Compound & Method & Volume [Å³/atom] \\
\hline
pyrochlore Lu$_2$V$_2$O$_7$ & DFT-PBEsol & 11 \\